crystal  space group  system  theory  root-mean-square displacement of O along one axis at 0 K by HSE06 [Å]  root-mean-square displacement of O along one axis at 298 K by HSE06 [Å]
Mg₃WO₆  No. 148  element: O  harmonic phonons in HSE06 (as a correction to r2SCAN's)  0.0551  0.08
SnV₂O₆  No. 136  element: O  harmonic phonons in HSE06 (with PBEsol+U's Born charges)  0.0524  0.069